Simulation summary

Formula  Symmetry  Method  Field gradient Vzz (P) [×10²¹ V/m²]  Field gradient's asymmetry (P)  Field gradient Vzz (S) [×10²¹ V/m²]  Field gradient's asymmetry (S)  Quadrupole coupling size (S) [MHz]  Highest NQR line (S) [MHz]
C11H8F7N2O3PS  Pc  r2SCAN+rVV10  -5.41  0.10  2.90  0.21  4.86  2.45